diamond cubic Si in Fd-3m, Se on Si's site next to a vacancy of Si, net spin 2 μB at charge 0 and 1 μB at charge -1 by HISS (remark: the spin is unsure) -> mass-weighted displacement ΔQ between the charge states (0/-1) 2.16 amu^½ Å, largest displacement of an atom between the charge states (0/-1) 0.19 Å
amorphous indium gallium zinc oxide (In:Ga:Zn = 3:1:1 in atomic ratio) with interstitial hydrogen, Δμ = 0 relative to ½H2, EF = CBM, sample 4 with 168 atoms by DD-PBE0 (remark: a learned potential made the glass; not checked against measurements) -> formation energy at the most stable site (charge +1) -0.77 eV, formation energy at the most stable site (charge -1, counting only the hydride at -1) 0.62 eV
amorphous In-Ga-Zn oxide (In:Ga:Zn = 2:1:1), O atom (bonded to 2 In, 2 Ga and 1 Zn at 1.97 to 2.45 Å), defect-free, quenched sample 4 by HSE06 on r2SCAN geometries (remark: such values missed their lab check; a learned potential made the glass; the sign means little, as η is near 1) -> quadrupole coupling C_Q of ¹⁷O -2.80 MHz
gas-phase reaction GeMe3(OMe) → GeHMe3 + HCHO by ωB97M-V//PBE0-D3(BJ) (remark: not checked against measurements) -> activation enthalpy at 298 K (one step) 266.3 kJ/mol, Gibbs energy of activation at 298 K and 1 bar (one step) 269 kJ/mol, Gibbs energy of activation at 500 K and 1 bar (one step) 271 kJ/mol, Gibbs energy of activation at 700 K and 1 bar (one step) 272 kJ/mol
a free-standing (110) film of 8 cation layers cut from polar orthorhombic (Pca21) ZrO2, polar axis c, with 4 H2O taken up on each face per 37 Å² cell by r2SCAN+rVV10 (remark: not checked against measurements) -> energy relative to the bulk monoclinic (P21/c) phase and free H2O at 0 K -159.6 meV per cation, energy of the crystal that it was cut from relative to the bulk monoclinic (P21/c) phase 34.8 meV per cation
Pt_2 cluster on the clean MgO(100) surface, lowest total energy among the structures sampled, no cluster-surface reaction by PBEsol (remark: the same calculation in r2SCAN+rVV10 missed its lab check) -> binding energy per atom against isolated adatoms (positive if bound) 0.44 eV, energy to detach one atom as an isolated adatom 0.87 eV, energy per atom relative to the bulk metal 3.09 eV
an isolated pair of neutral Cl and Sc atoms, lowest electronic state found by scalar-relativistic r2SCAN -> highest occupied orbital energy (0.45 Å apart) -2.83 eV, highest occupied orbital energy (0.5 Å apart) -3.13 eV, highest occupied orbital energy (0.6 Å apart) -5.57 eV, highest occupied orbital energy (0.7 Å apart) -4.82 eV, highest occupied orbital energy (0.8 Å apart) -4.57 eV, highest occupied orbital energy (0.9 Å apart) -3.59 eV
aqueous-phase reaction between H2O2 and SiH2(SiH3)2 forming SiH(OOH)(SiH3)2 and H2, in pure water, 1 M undissociated molecules, continuum solvation only by r2SCAN-D4/SMD//B3LYP-D4 (remark: checked against only a few measurements) -> Gibbs energy of reaction at 25 °C -33.2 kJ/mol
2H-stacked WS2 (P63/mmc) in which phosphorus substitutes for 1.56% of the sulfur atoms (impurity density 5.7×10²⁰ cm⁻³), bulk layered host at its undoped r2SCAN+rVV10 lattice constants, regularly spaced neutral dopants, without spin-orbit effects by HSE06 on r2SCAN+rVV10 geometries (remark: this method missed its lab check) -> calculated change in the band gap (undoped host with as many holes in jellium) -0.045 eV, optical effective mass (undoped host with as many holes in jellium) 0.694 m_e, unscreened plasma energy (undoped host with as many holes in jellium) 1.07 eV
A15 GeMo3 by TASK (remark: not checked against measurements) -> Fermi surface area summed over both spins 32.5 Å⁻², mean Fermi velocity 6.82 ×10⁵ m/s, density of states at the Fermi level 0.456 states/(eV atom)
tetragonal P4mm PbTiO3(001) ferroelectric capacitor with Pd(001) electrodes under short-circuit boundary conditions, 16 cation planes thick, ending in TiO2 below and PbO above, fcc Pd strained to fit the film, abrupt single-domain model by RPBE on r2SCAN+rVV10 geometries (remark: not checked against measurements; carriers spilled into the film in r2SCAN+rVV10, so barriers and fields reflect a pinned band edge, not the interface; such voltages were far off in lab checks, mostly with the wrong sign) -> built-in voltage (top electron barrier minus bottom, at zero displacement field) 0.70 V
Cl replacing Cu at the (101)[010] STGB in θ-CuAl2, solute on a boundary-plane Cu site, areal density one per 0.92 nm² by r²SCAN (remark: not checked against measurements; a lower structure of the clean boundary exists; the solute relaxes over 1 Å off that site) -> segregation energy from a substitutional site in bulk CuAl2 (negative if bound) -1.21 eV
model SiOCH: methylated a-SiO2, 2.8 Si-CH3 nm⁻², 1.4 OH nm⁻², reaction O-H* + HfCp(OMe)3 → O-Hf(C5H5)(OMe)2* + MeOH (HfCp(OMe)3 = (cyclopentadienyl)trimethoxohafnium), 1.45 nm² supercell by r2SCAN+rVV10 (remark: one patch of a glass that a learned potential made; the slab may have a lower form) -> Bader charge of the reacting H atom at the transition state 0.64 e, Bader charge of the reacting Hf atom at the transition state 2.54 e
bare Ru(0001), reaction [CH3O3S]* + Ru(tmm)(CO)3 → [CH3O3S]Ru(tmm)(CO)2* + CO (Ru(tmm)(CO)3 = tricarbonyl(trimethylenemethane)ruthenium) at a full inhibitor layer of methanesulfonic acid (bound by MeSO3H → CH3SO3* + ½ H2; 5.7 per nm²), less one molecule per cell,, 1.57 nm² cell, gas at 10 Pa by transition-state theory on optB88-vdW//r2SCAN+rVV10 (remark: not checked against measurements; with estimated vibrations) -> log10 of the net rate per site in s⁻¹, ignoring competing reactions (150 °C) -8.1, log10 of the net rate per site in s⁻¹, ignoring competing reactions (250 °C) -6.8, log10 of the net rate per site in s⁻¹, ignoring competing reactions (350 °C) -5.9
amorphous ternary In-Zn-O oxide, In:Zn = 1:5 by atom count by G0W0 from r2SCAN (remark: a learned potential made the glass; larger cells give narrower gaps; not converged in some cells) -> calculated gap with tail states 2.37 eV
Mo(CO)4(a) → Mo(CO)3(a) + CO(a) on the molybdenum (321) surface by harmonic transition-state theory on RPBE//rev-vdW-DF2 -> log10 of the forward rate constant in s⁻¹ (200 °C) 4.8, log10 of the forward rate constant in s⁻¹ (300 °C) 6.1, log10 of the forward rate constant in s⁻¹ (400 °C) 7.0, log10 of the backward rate constant in s⁻¹ (300 °C, per site at unit coverages) 3.8
SiH2(NHtBu)2 adsorbed on hydroxylated anatase TiO2(001), with 4.7 terminal OH per nm², undissociated, 0.39 molecules/nm² by r2SCAN+rVV10 (remark: the real surface's reconstruction is left out; at best metastable, as a reacted form is lower in r2SCAN+rVV10) -> deformation energy of the surface 0.97 eV, deformation energy of the adsorbate 0.55 eV, interaction energy of the deformed adsorbate and surface -2.66 eV, nonlocal dispersion term of the adsorption energy -0.83 eV
amorphous Al2O3 with 7.2 OH per nm², reaction MoCl5 → MoCl4* + Cl* at a full inhibitor layer of butylsilane (bound by SiH3(nBu) + H* → SiC4H11* + H2; 2.7 per nm²), 1.11 nm² cell by HSE06-D3(BJ)//r2SCAN+rVV10 (remark: not checked against measurements; an unconfirmed saddle; one patch of a glass that a learned potential made; the slab has a lower form) -> transition-state energy (relative to the separated reactants) -0.25 eV, activation barrier (from the adsorbed state) 1.02 eV, shift of the transition-state energy by the inhibitor (inhibited less uninhibited surface, each at its best site) 1.71 eV
hydroxylated wurtzite ZnO(0001) surface with 5.6 OH per nm² in bridge sites, O atom (in C2H5O3Zn; bonded to C and O) of the adsorbed product of the step O-ZnEt* + O3 → O-Zn(OOOEt)* (earlier: ZnEt2 binds at O-H and loses Et as C2H6), surface coverage 0.92 nm⁻² by r2SCAN ΔSCF on r2SCAN+rVV10 geometries (remark: its lab check passed, but had no case like this; the slab has an unscreened polarization field; the slab's own field lowers the top's lines by roughly 0.2 eV against the substrate's; the product may have lower forms) -> initial-state part of the O 1s shift (relative to the substrate's own line) 2.13 eV
wurtzite AlN with Mg on 8.33% of the cation sites and Ti on 8.33% of the cation sites, (0001) film at -2% biaxial strain, one quasi-random Al40Mg4Ti4N48 cell, single domain by r²SCAN (remark: not checked against measurements) -> elastic constant C11 399 GPa, elastic constant C12 166 GPa, elastic constant C13 117 GPa, elastic constant C33 369 GPa, elastic constant C44 103 GPa
one chlorine atom incorporated in delta-phase Ni2Si at the silicon lattice site 0.6 Å below the (100) surface terminated by nickel, indexed with b < a < c, Cl off-site after relaxation by BEEF-vdW on rescaled rev-vdW-DF2 geometries (remark: the same calculation in rev-vdW-DF2 missed its lab check on pure metals; the clean slab may be magnetic) -> substitution energy (Cl taken from gaseous HCl minus ½ H2, Si returned to solid Si) 0.71 eV
the gas-phase dissociation RuOBr → RuBr + O by CCSD(T)//ωB97X-D3(BJ) (remark: not checked against measurements; some of this molecule's thresholds have a large triples correction; a ground state's spin is unsure) -> bond dissociation energy at 0 K 4.75 eV
loss of H2O from GeH2(OH2) to give GeH2 in the gas phase by B2GP-PLYP-D3(BJ)//ωB97X-D3(BJ) (remark: not checked against measurements) -> bond dissociation energy at 0 K 0.48 eV
ZnInGaO4 (IGZO) in R3m, Ti-for-Ga substitution, ordered cell, q = +1, no phonon-electron scattering, n_def = 1e20 cm⁻³, isotropic average by HSE06 (partly with r2SCAN force constants) + T-matrix and Boltzmann transport (remark: the same calculation in r2SCAN missed its lab check on dopants that give free carriers; the real, disordered material conducts heat much less well) -> lattice thermal conductivity at 300 K (with only the defect's mass change) 25.2 W/(m K)
an adlayer of atomic H on Si-terminated HfSi(210) (axes b < c < a), 1.07 nm² cell by r2SCAN+rVV10//rev-vdW-DF2 (remark: not checked against measurements; lies above a mixture of thinner and denser layers in rev-vdW-DF2) -> mean formation energy per adsorbate (9.4 per nm², against H2(g)) -0.19 eV
the gas-phase ligand exchange WF6 + BH3 → WHF5 + BH2F by ωB97M-V//ωB97X-D3(BJ) (remark: not checked against measurements) -> reaction enthalpy at 298 K 20.1 kJ/mol, Gibbs energy of reaction at 100 °C and 1 bar 1.3 kJ/mol, Gibbs energy of reaction at 200 °C and 1 bar -3.0 kJ/mol, Gibbs energy of reaction at 300 °C and 1 bar -7.2 kJ/mol, Gibbs energy of reaction at 400 °C and 1 bar -11.2 kJ/mol
scission of AlI4* into AlI3* and I* on γ-TiAl(110) terminated by Al by harmonic transition-state theory on RPBE//rev-vdW-DF2 (remark: a reactant or product has no intact minimum) -> log10 of the forward rate constant in s⁻¹ (200 °C) 12.3, log10 of the forward rate constant in s⁻¹ (300 °C) 12.3, log10 of the forward rate constant in s⁻¹ (400 °C) 12.3
Ge(100)-p(2×2) (bare surface, buckled dimers), reaction GeH4 → GeH3* + H*, 1.28 nm² supercell by r2SCAN+rVV10 (remark: not checked against measurements) -> reaction energy (from the separated reactants to the adsorbed products) -1.48 eV
aqueous cleavage of the Sn-O bond of Sn(OH)3-OSn(OH)3 (a cluster model of SnO2) by oxalic acid, extra explicit waters: 3, etchant: 1 M, path: new group binds to the metal first by ωB97M-V/SMD//B3LYP-D4 (remark: this method missed its lab check; includes the metal's uptake of water; the metal may hold too few waters; forms with a further bridge, which can be much lower, were left out) -> electronic energy of the third intermediate relative to the separated reactants (with the bond whole and a new group other than water on the metal) -239.5 kJ/mol, electronic energy of the product complex relative to the separated reactants -192.6 kJ/mol
cubic yttrium sesquioxide in Ia-3, interstitial F, μi = μi(pure element) for every species by HSE06 (remark: a lower state may be missing; the guest may have taken a host atom's site; not checked against measurements) -> formation energy with Fermi level at valence band top (charge +1) -3.04 eV
gas-phase reaction MoCl4(NH2) → MoCl3(NH2) + Cl by a collision-limit estimate on CCSD(T)//PBE0-D3(BJ) (remark: not checked against measurements) -> log10 of an upper bound on the high-pressure rate constant in s⁻¹ (200 °C) -8.5, log10 of an upper bound on the high-pressure rate constant in s⁻¹ (300 °C) -4.0, log10 of an upper bound on the high-pressure rate constant in s⁻¹ (400 °C) -0.7
GaP (gallium monophosphide) in F-43m, CTB on (111), rotation twin, electron density of 10×10²⁰ /cm³ in the conduction band by r²SCAN (remark: not checked against measurements) -> fault energy 13.9 mJ/m²